Within r2SCAN+rVV10, monoclinic titanium tin oxide Ti2SnO5 in C2/c is found to have a net spin moment of 0.0 Bohr magnetons per atom.